bixbyite In₂O₃ (Ia-3), Os at the In position, charge +1, spin 1, on the In site with 6 O at a mean 2.18 Å, about Ci symmetry, nucleus: In with 6 O at 2.13 to 2.24 Å, 3.36 Å from the atom with the most spin, mean of 2 alike
functional: DD-PBE0 on HSE06 geometries
remark: rough, as it's sensitive to the k-mesh; the isotropic part lacks core polarization
indium-115 isotropic HFC constant: -6.13 MHz
b(¹¹⁵In) (A∥ = a + 2b): 0.66 MHz